Calculated properties

Compound	Space group	System	Method	Remark	Energy of the highest transition state relative to the substitutional impurity [eV]
titanium (Ti)	P63/mmc	interstitial Ir (Ir_{i}) diffusion	RPBE on r2SCAN geometries	the same calculation in r2SCAN missed its lab check	1.80
zirconium (Zr)	P63/mmc	interstitial Zn (Zn_{i}) diffusion	PBEsol on r2SCAN geometries	the same calculation in r2SCAN missed its lab check; a lower path may be missing	2.09
tungsten (W)	Pm-3n	interstitial Si (Si_{i}) diffusion	PBEsol on r2SCAN geometries	the same calculation in r2SCAN missed its lab check	5.32